{"formula": "TaSn3S3Se5", "sg": "Pm, No. 6", "xc": "TASK", "density of states within about 0.4 eV of the Fermi level [states/eV per atom]": 0.168}